First-principles data

- MgGa2SnN4 (I-42m), vanadium substitutional on Sn, 1 in 4: PBEsol energy of substitution -1.56 eV
- Hg3Se2Te (Pmm2), In substitutional on Hg (site 4 of 4), 1 in 12: HSE06 (remark: doubtful) energy of substitution -0.45 eV
- 2H-TaS2, Ge substitutional on S, 1 in 16: rev-vdW-DF2 (remark: doubtful: it includes the strain energy of another functional's geometry) energy of substitution 2.65 eV
- ordered AgTe0.5S0.5 (P1), Pt substitutional on Ag (site 3 of 4), 1 in 16: r2SCAN (remark: doubtful: it includes the strain energy of another functional's geometry) energy of substitution -0.11 eV